DFT results

When D022 TaPt3 (I4/mmm, #139) is calculated with r²SCAN, the center of gravity of the occupied Pt d-projected DOS is -3.99 eV.